First-principles data

According to r2SCAN meta-GGA, Sc on Hf's site next to a vacancy of O in monoclinic HfO2 in P21/c (on the O site with 4 Hf neighbours at a mean 2.20 Å, net spin 0 μB at charge -1 and 1 μB at charge -2) (remark: the pair isn't bound at some charges; one charge would lose its carrier to a band; such energies were too low in their lab check) has a vertical photoionization energy (electron release from charge -2) of 0.56 eV.